[r2SCAN+SOC] TaNbFe4Pt2 (P4/mmm), 1 + 1 superlattice: net spin moment = 0.7 μ_B/atom
[LDA] MnCo2Ga4 (No. 123): net spin moment = 0.2 μ_B/atom
[HSE12] MnCoFe6Pd2Ni2 (No. 6), (2+2) SL: net spin moment = 2.2 μ_B/atom
[LDA] Cu2CrSbTe4 (No. 166), (1+1) SL: net spin moment = 0.4 μ_B/atom
[PBEsol] gadolinium indate (GdInO3) (No. 164), (2+2) SL: net spin moment = 1.4 μ_B/atom
[LDA] TiAu2 (No. 139): net spin moment = 0.0 μ_B/atom
[PBEsol] MnCo3Al2Ga2 (No. 123), (4+4) SL (remark: doubtful: a reported test of magnetic order or of stability may not show what is said of it): net spin moment = 0.3 μ_B/atom
[r2SCAN+SOC] NdMnGe (P4/nmm) (remark: not the ground state): net spin moment = 2.4 μ_B/atom
[r2SCAN] AlCo2 (No. 227): net spin moment = 1.1 μ_B/atom
[OFR2] CaMnSbH (No. 129) (remark: not the ground state): net spin moment = 0.6 μ_B/atom
[TM] Ir2Co3Ni3 (Pmm2), 1 + 1 superlattice: net spin moment = 1.0 μ_B/atom
[LAK] HfVNi2Ge2 (No. 25), (1+1) SL: net spin moment = 0.3 μ_B/atom
[HISS] Ni6MnBi (No. 225), (1+1) SL: net spin moment = 0.8 μ_B/atom
[rMS-RPBEl] Co2Cu2NiAg (No. 38), (1+1) SL: net spin moment = 0.7 μ_B/atom
[MGGAC] CoNi3Se2S2 (P-42m), 2 + 2 superlattice: net spin moment = 0.2 μ_B/atom
[PBEsol] LuVCo4 (No. 216) (remark: doubtful): net spin moment = 0.3 μ_B/atom
[r2SCAN] HfTiFe8Zn2 (No. 115), (1+1) SL (remark: doubtful: differences from other cells or methods may come from unequal k-meshes, smearings or other settings): net spin moment = 1.1 μ_B/atom
[MVS] CoNiSi2 (No. 25), (1+1) SL: net spin moment = 0.1 μ_B/atom
[HISS] Ru2CoNi2Al3 (No. 160): net spin moment = 0.5 μ_B/atom
[PBEsol+SOC] CeAgGe (No. 186): net spin moment = 0.3 μ_B/atom
[PBEsol+SOC] MgMnSe2 (P4/nmm), 4 + 4 superlattice (remark: not the ground state): net spin moment = 1.2 μ_B/atom
[PBEsol] A15 vanadium-gallium (No. 223): net spin moment = 0.2 μ_B/atom
[LDA] Co2PtNi3 (No. 38): net spin moment = 1.0 μ_B/atom
[r2SCAN] Nb2CoIrNi8 (No. 31), (2+2) SL: net spin moment = 0.3 μ_B/atom
[PBEsol] Gd2Ni2SnGe (P-6m2), 1 + 1 superlattice: net spin moment = 2.3 μ_B/atom
[r2SCAN] TaMoMnGe (No. 216): net spin moment = 0.5 μ_B/atom
[r2SCAN] CoNiFeCu (No. 31), (2+2) SL: net spin moment = 1.3 μ_B/atom
[MS1] Fe2ZnSi (No. 123): net spin moment = 0.3 μ_B/atom
[PBEsol] CeAuGe (P63mc): net spin moment = 0.3 μ_B/atom
[WC] SrFeO2 (Cmcm): net spin moment = 0.8 μ_B/atom
[r2SCAN] Ca2Co3Pb (R-3m): net spin moment = 0.7 μ_B/atom
[PBEsol] MnCr (No. 221), (1+1) SL: net spin moment = 0.2 μ_B/atom